Simulation summary

- rhombohedral LaAlO3 in R-3c, vacancy of La, net spin 5 μB at charge +2 and 4 μB at charge +1: HISS + one-dimensional multiphonon theory with HSE06 coupling (remark: a real capture probably passes through an excited state; the carrier changes its orbital on the way; such values missed their lab check badly, and real capture can be far faster) σ<sub>p</sub> (direct multiphonon, 300 K, q = +1) 4.4e-18 cm²
- ordered Ga<sub>0.25</sub>Al<sub>0.75</sub>P in P-43m, Sn on the P site, ordered alloy, chemical potentials referenced to the elemental phases: rev-vdW-DF2 with HSE06 band edges (remark: not checked against measurements) E<sub>form</sub> (E<sub>F</sub> at midgap) 3.01 eV, lowest-formation-energy charge state at midgap -1 e
- clean (0001)-oriented α-Al<sub>2</sub>O<sub>3</sub> surface, F atom (bonded to Ti, and to Al of the surface; one of 3 alike) of intact adsorbed TiF4, θ = 0.73 nm⁻²: r2SCAN ΔSCF on r2SCAN+rVV10 geometries (remark: its lab check passed, but had no case like this; partly dissociated, with a bond stretched by over 18%) F 1s core ionization energy (relative to the vacuum level of the surface with no adsorbate, calibrated using one experimental peak) 691.18 eV
- (V_N + H) near the interface of polar-oriented GaN with overlying SiO<sub>2</sub>, Ga-face GaN(0001)/SiO<sub>2</sub>, interface no. 1, 1.3 Å on the GaN side: r²SCAN (remark: one site in one model; the passivant doesn't stay bonded at the defect; includes a wider rearrangement of the stack; its depth differs with its charge; the same calculation in HSE06 missed its lab check) defect transition level (+4/+2) above E<sub>V</sub> of GaN 0.85 eV
- cleavage of SiH<sub>2</sub>I<sub>2</sub>* into SiH<sub>2</sub>I* and I* on NiSi(111) with Ni/Si termination and 5.2 preadsorbed I per nm², slab area 1.16 × 10⁻¹⁴ cm² per cell: optB88-vdW//rev-vdW-DF2 (remark: not checked against measurements; it may split as it lands; the layer rearranges into a higher form than its reference, and a lower one may exist; an adsorbed state may be short-lived) energy change of the surface reaction, each species adsorbed on its own 0.44 eV
- HfZrO4 in Pc, C on O's site, on the O site with 2 Hf + 2 Zr neighbours at a mean 2.19 Å, and after taking an electron on the O site with 2 Hf + 2 Zr neighbours at a mean 2.19 Å, net spin 0 μB at charge +4 and 1 μB at charge +3, in a metastable form at charge +3: HSE (remark: it has rearranged away from the named sites) ΔQ in the one-dimensional configuration coordinate diagram (+4/+3) 4.69 amu^½ Å, maximum displacement of any atom between the q = +4 and q = +3 geometries 0.30 angstrom
- MoO<sub>2</sub>Cl<sub>2</sub> on the clean C(100) (2×1) surface, dimers symmetric, molecular adsorption, coverage 0.99 nm⁻²: r2SCAN+rVV10 (remark: partly dissociated, with a bond stretched by over 18%) Q<sub>Bader</sub>(adsorbate), net -0.37 e, change in vacuum level on adsorption 0.24 eV
- the reaction O2* → 2 O* on Si-terminated HfSi(210) (axes b < c < a): rev-vdW-DF2 (remark: it probably has a faster way to split; the saddle is mainly another motion than the bond's breaking) O–O distance at the transition state (breaking bond) 1.45 angstrom, rigid-slab imaginary frequency at the first-order saddle point, given as a positive number 117 cm-1, transition-state net Bader charge of the adsorbate -1.18 e, ΔE<sub>ZPE</sub>‡ for the forward reaction -0.01 eV
- zircon-type HfSiO<sub>4</sub>, Mn on the Hf site, M<sub>tot</sub> = 4 μ_B at q = +1, M<sub>tot</sub> = 3 μ_B at q = 0: HISS (remark: the spin is unsure; such barriers missed their lab check, and real ones can be far lower) classical barrier for hole capture at charge state 0 (configuration-coordinate diagram) 0.00 eV, ΔE<sub>b</sub> for h⁺ capture (Marcus), initial charge state 0 0.01 eV
- amorphous In-Ga-Zn oxide (In:Ga:Zn = 1:1:2), O atom (bonded to 2 In and 2 Zn; 3.34 Å from the defect) at an O vacancy (charge +2; the missing O was bonded to 1 In, 1 Ga and 1 Zn; nearest metals In at 2.2 Å, Ga at 2.3 Å, Zn at 2.4 Å, Zn at 3.2 Å and Zn at 3.3 Å): r²SCAN (remark: such values missed their lab check; a learned potential made the glass) ¹⁷O quadrupolar coupling constant C_Q 2.63 MHz, asymmetry η<sub>Q</sub> of the quadrupole coupling tensor 0.56
- W in Im-3m, (533) surface, unreconstructed, vicinal to (211): GGA-PBEsol (remark: not checked against measurements) surface formation energy 3.89 J m-2; vs expt.: W (Im-3m): mean surface energy 2.8 J/m² (solid-vapor surface)
- clean (111)-oriented copper surface, one impact of a neutral 50 eV Ar atom, incident axis tilted 55° from the surface normal, two top-layer Cu atoms 1.03 and 1.82 Å off axis, slab T = 0 K, at the time step of largest force on the projectile: RPBE on r2SCAN geometries (remark: not checked against measurements; one trajectory, not a mean) P.E. w.r.t. the resting slab and a non-interacting projectile 14.60 eV
- cubic La<sub>2</sub>O<sub>3</sub> in Ia-3, H on the O site: DD-RSH-CAM (remark: this charge state isn't settled) shortest H–La bond length, q = +1 2.53 angstrom, off-centre displacement of the H atom at charge +1 0.07 angstrom, shortest H–La bond length, q = 0 2.44 angstrom, off-centre displacement of the H atom at charge 0 0.15 angstrom, shortest H–La bond length, q = -1 2.46 angstrom, off-centre displacement of the H atom at charge -1 0.21 angstrom
- gaseous MgCp(OtBu), name: (tert-butoxo)(cyclopentadienyl)magnesium: binary-encounter-Bethe (BEB) theory on Hartree-Fock orbitals with an ωB97M-V threshold (remark: not checked against measurements) Maxwell-averaged electron ionisation rate coefficient ⟨σv⟩ at T<sub>e</sub> = 2 eV 9.6e-16 m³/s, Maxwell-averaged electron ionisation rate coefficient ⟨σv⟩ at T<sub>e</sub> = 3 eV 6.5e-15 m³/s, Maxwell-averaged electron ionisation rate coefficient ⟨σv⟩ at T<sub>e</sub> = 5 eV 3.7e-14 m³/s, Maxwell-averaged electron ionisation rate coefficient ⟨σv⟩ at T<sub>e</sub> = 10 eV 1.8e-13 m³/s
- SiHCl<sub>3</sub>* → SiHCl<sub>2</sub>* + Cl* on Co/Si-terminated CoSi(100) with 1.9 Cp/nm² preadsorbed, slab area 1.56 × 10⁻¹⁴ cm² per cell: harmonic transition-state theory on rev-vdW-DF2 (remark: this method missed its lab check on clean surfaces' barriers; any barrier to entering the layer is left out; DFT didn't follow the whole path) log10 of the reactive uptake coefficient at 300 °C, excluding site blocking by the layer -0.7
- atomic oxygen on the (211) surface of iridium precovered with 1.6 ethylcyclopentadienyl groups per square nanometer, slab area 1.82 × 10⁻¹⁴ cm² per cell: rev-vdW-DF2 (remark: this method missed its lab check on clean surfaces) formation energy referenced to gas-phase H<sub>2</sub>O and H<sub>2</sub> -0.26 eV
- monoclinic ZrO<sub>2</sub>, Se on the O site, charge -1, spin 1/2, on the O site with 3 Zr at a mean 2.09 Å, about C1 symmetry, nucleus: Zr with 7 O at 2.06 to 2.31 Å, 5.59 Å from the atom with the most spin: HSE (remark: hardly checked against measurements for such a metal; much of the isotropic part may be the PAW potential's error; the isotropic part is numerically unsure by about 3 MHz; the orbital term is left out, and may be large; the isotropic part lacks core polarization) smallest-magnitude principal value of the ⁹¹Zr hyperfine tensor -4.11 MHz, A(⁹¹Zr) principal value (middle in magnitude) -4.79 MHz, ⁹¹Zr principal hyperfine coupling constant of largest magnitude -5.11 MHz
- a-Al<sub>2</sub>O<sub>3</sub>/a-InGaZn<sub>4</sub>O<sub>7</sub> stack, N on O's site with added H (charge +5; spin moment 1 μB; 1.1 Å into the amorphous InGaZn4O7 from the interface; nearest its centre are O at 0.9 Å, H at 1.3 Å and N at 1.3 Å) in a stack: PBEsol on HSE06 geometries (remark: atoms' shifts narrowly missed their lab check; one small model of the interface; includes a wider rearrangement of the stack; atoms move off their sites) defect-induced O 1s core-level binding-energy shift without final-state effects, for an individual atom 3.7 Å from the defect centre 0.98 eV, initial-state ΔBE(O 1s) due to the defect (single atom, lower ΔBE of 2 site types 3.8 Å from defect center) 0.54 eV, initial-state contribution to the defect-induced O 1s binding-energy shift ΔE<sub>B</sub> of an individual atom 3.8 Å from the defect center (algebraically higher of 2 distinct shifts at that distance) 0.82 eV, defect-induced Zn 2p core-level binding-energy shift without final-state effects, for an individual atom 4.4 Å from the defect centre 0.89 eV, defect-induced O 1s core-level binding-energy shift without final-state effects, for an individual atom 4.4 Å from the defect centre 1.15 eV
- abstraction reaction Sn(CH<sub>3</sub>)<sub>4</sub> + OH → Sn(CH<sub>2</sub>)(CH<sub>3</sub>)<sub>3</sub> + H<sub>2</sub>O in the gas phase: transition-state theory with Eckart tunneling on PBE0-D3(BJ)//ωB97X-D3(BJ) log10 k at 100 °C (high-pressure limit, k in cm³ molecule⁻¹ s⁻¹) -10.1, log10 k at 200 °C (high-pressure limit, k in cm³ molecule⁻¹ s⁻¹) -10.4, log10 k at 300 °C (high-pressure limit, k in cm³ molecule⁻¹ s⁻¹) -10.6, log10 k at 400 °C (high-pressure limit, k in cm³ molecule⁻¹ s⁻¹) -10.7
- Si-O bond-breaking step in wet etching of SiO<sub>2</sub> (modeled by the Si(OH)<sub>2</sub>F-OSiH<sub>3</sub> cluster) by liquid water, associative pathway in pure water, 6 extra explicit H2O: ωB97M-V/C-PCM//B3LYP-D4 (remark: this method missed its lab check; in ωB97M-V/SMD it lies below a neighboring minimum, so is no barrier from that side) Gibbs free energy of the second transition state (H transfer) relative to the separated reactants at 25 °C 44.7 kJ/mol, free energy of the third activated complex (H transfer) relative to the sum of the individual reactant free energies at 25 °C 49.1 kJ/mol, G<sub>rel</sub> of the 4th TS (Si–O bond-breaking step, 25 °C, separated reactants as reference) 48.0 kJ/mol
- Re in P6<sub>3</sub>/mmc, free-standing 1.05 nm thick (10-11) film, conduction along [1-210] at 300 K, 10 layers of atoms, each face ending in Re and cut 0.35 Å above the layer beneath: r²SCAN (remark: not checked against measurements) G<sub>ball</sub>/W 15.1 G₀/nm, ballistic electrical conductance divided by cross-section area 1.11 ×10¹⁵ S/m², area-normalized ballistic conductance relative to bulk 1.00, bulk-normalized conductivity (CRTA, same τ as bulk) 0.792
- reaction MeCpH* → (MeCp)* + H* on Hf/N-terminated HfN(100), MeCpH: 1-methylcyclopentadiene: r2SCAN+rVV10//rev-vdW-DF2 (remark: the same calculation in rev-vdW-DF2 missed its lab check) activation energy (E<sub>a</sub>) relative to the adsorbed reactant state 0.73 eV, E<sub>a</sub>,app (from the gas-phase reactant) -1.46 eV
- additional magnesium atom in the amorphous SrTiO<sub>3</sub> matrix, q = +2 e, Fermi level in mid-gap, arithmetic mean over the global-minimum sites of the cells: r2SCAN+rVV10 on r2SCAN geometries (remark: not checked against measurements; a learned potential made the glass) heat of solution relative to bulk Mg -3.47 eV, solution energy with a gas-phase Mg atom as reference -5.29 eV
- Ge(110) slab with H atoms on the remaining surface sites, band of the Ge-H stretch of GeH bonded to three Ge (2 modes per cell) beside the reacting site before the step H2S(g) → SH* + H* (at two bonded surface atoms (bare Ge and bare Ge)), computational cell 1.4 nm² in area: GGA-PBEsol intensity-weighted harmonic frequency ΣI_iω_i/ΣI_i 1971 cm-1